Computed values

Pt1 Rh4 Sn1 Zn2 in P4/mmm, #123 by r²SCAN => formation energy -0.3 eV/atom
Co1 Pd1 Sb1 in P4/nmm, #129 by r²SCAN => mean Bader basin volume (Co) 11.7 Å³, mean Bader basin volume (Pd) 17.9 Å³, mean Bader basin volume (Sb) 18.3 Å³
Zr2NbAl in P4/mmm by r²SCAN => volume 20 Å³/atom
Cs1 O3 Ti1 Tl1 in Cmcm, #63 by r²SCAN => energy above hull 2 meV/atom, cohesive energy 5.01 eV/atom, density 5.92 g/cm³, formation energy with spin-orbit coupling -2.325 eV/atom
Au3 Ba6 Ga1 in P21/m, #11 by r²SCAN => computed band gap 0.0 eV
Ca1 Ge1 La2 N1 in P4/mmm, #123 by r²SCAN => electrons per atom (filled shells, Ge 4p) 3.3, band centre from the Fermi level (filled shells, Ge 4p) -2.00 eV, electrons per atom (filled shells, N 2p) 4.1, band centre from the Fermi level (filled shells, N 2p) -3.38 eV
sodium cadmium phosphate (NaCdPO4) in Pnma, #62 by r²SCAN => electron density of states mass 0.45 m_e, effective density of conduction states at 300 K 7.5e+18 per cm³, distance to the next conduction band 1.31 eV, hole mass 4.2 m_e, hole density of states mass 6.8 m_e, effective density of valence states at 300 K 4.4e+20 per cm³
Ag2 Mg1 S4 Si1 in I-42m, #121 by r²SCAN => gap slope with pressure 53.4 meV/GPa, computed gap slope with log volume -3.42 eV, computed least direct gap slope with log volume -2.95 eV, hydrostatic bulk modulus 64.1 GPa
KCuPuBr5 in C2/c by r2SCAN+U => band centre from the valence band top (filled shells, Pu 5f) -1.43 eV, electrons per atom (filled shells, Br 4p) 5.4, band centre from the valence band top (filled shells, Br 4p) -3.13 eV
GdClF2 in Cmcm by r²SCAN => hole mass (along c) 0.88 m_e, hole mass (along b) 13 m_e, hole mass (along a) 36 m_e
Eu1 Tl3 in P63/mmc, #194 by r²SCAN => sizes of spin moments (with spin-orbit coupling, Eu) 6.87 μB
Nb1 Sn1 in P213, #198 by r²SCAN => states at Fermi level with spin-orbit coupling 0.41 per eV per atom
Li2PaSbO6 in R-3 by HSE06 => computed least direct gap 5.04 eV, computed band gap with spin-orbit coupling 4.77 eV, computed least direct gap with spin-orbit coupling 4.91 eV
La6 Mn1 Sb2 in P-62m, #189 by r2SCAN+rVV10 => quadrupole coupling size (Sb) 22.0 MHz, highest NQR line (Sb) 6.59 MHz
Bi2 Cu1 S5 Sb1 in Cmc21, #36 by r2SCAN shifted to the HSE06 gap => refractive index at long wavelengths 3.48, electronic permittivity 12.1, refractive index at 589 nm 4.44, birefringence at long wavelengths 0.364, birefringence at 589 nm 0.850, onset of direct absorption at 1 per μm 1.40 eV
F5 Lu3 O2 in Pnma, #62 by r²SCAN => electron effective mass 0.52 m_e